crystal, space group, case, theory, remark, result
Al2ZnSeTe3, P1, "point defect v_Zn^0, 35-atom cell, from the pure elements", N12, doubtful: it includes the strain energy of another functional's geometry, formation energy 2.25 eV
VS3, P-1, -, r2SCAN+D3(BJ), doubtful: it includes the strain energy of another functional's geometry, formation energy -0.82 eV per atom
Al8N7P, Cm, "neutral N vacancy (site 6 of 7), 32-atom cell", PBEsol, "doubtful: the moment doesn't fit the electron count, so bands are partly filled on this k-mesh", computed gap between filled and empty levels 0.000 eV
Pd5YCaSi2, P4/mmm, -, HSE06, -, density of states within about 0.4 eV of the Fermi level 0.377 states/eV per atom
CuSr2, Pnma, "(010)-oriented surface, 4.3 Å film", PBEsol, -, surface energy 0.56 J/m²
CuSrAs, I4_1md, "point defect Cu_As^0, 54-atom cell, from the pure elements", PET-OMat-S (machine-learned potential), -, formation energy 2.72 eV
Pd6Au5Al, Immm, "(001) surface, 18.7 Å film", BEEF-vdW, doubtful: it includes the strain energy of another functional's geometry, surface energy 1.03 J/m²
Al5W, P6_322, -, OFR2, -, density of states within about 0.4 eV of the Fermi level 0.187 states/eV per atom
GaInPSb, P3m1, "(11-20)-oriented surface, 8.4 Å film", LDA, -, electron affinity 4.06 eV
NaCu3ZrTe2S2, Cmm2, -, HSE06, doubtful, electron effective mass 1.01 electron masses
CuPd2Zr, I4/mmm, "(100)-oriented surface, 7.9 Å film", r2SCAN+rVV10, -, work function 4.26 eV
3C-GaP, -, "point defect Re_Ga, 1 in 16", SevenNet-0 (machine-learned potential), -, substitution energy 1.82 eV
Ni2Sc2O7, Fd-3m, -, HSE06, -, lattice constant a 9.413 Å
PbO2, Pnnm, "(010)-oriented surface, 12.5 Å film", HSE06, doubtful: it includes the strain energy of another functional's geometry, surface energy 0.85 J/m²
HgBeS2, I-42d, "Ag-for-Be substitution, 1 out of 8", HSE06, -, computed gap between filled and empty levels 0.000 eV
HfCu2Rb2Te4, C222, -, PBEsol, -, elastic Debye temperature 169.0 K
Cu4NaS4, P-3m1, "(11-20)-oriented surface, 7.5 Å film", r²SCAN, -, work function 4.93 eV
CdBa, Pm-3m, "(110)-oriented surface, 8.8 Å film", r²SCAN, -, work function 2.50 eV
BiAlSr2O6, I4/m, "(100)-oriented surface, 11.1 Å film", r2SCAN+rVV10, -, surface energy 1.50 J/m²
Al2GaInN4, Pm, "point defect v_N^0 (site 1 of 8), 32-atom cell", r²SCAN, "doubtful: the moment doesn't fit the electron count, so bands are partly filled on this k-mesh", net spin moment of the cell 0.875 μB; largest spin moment on one atom 0.052 μB
Ga4Ba9, I4/m, "(001)-oriented surface, 8.4 Å film", optB88-vdW, -, work function 2.48 eV
PtGe2, Fm-3m, "(111) surface, 10.4 Å film", r2SCAN+SOC, -, work function 4.48 eV
ZnTi4Ge7, I-4m2, "point defect Ge_Ti^0 (10-fold site), 48-atom cell", PBEsol, -, density of states within about 0.4 eV of the Fermi level 0.404 states/eV per atom
Sb6S2Te7, C2/m, -, HSE06, -, volume 32.8 Å³ per atom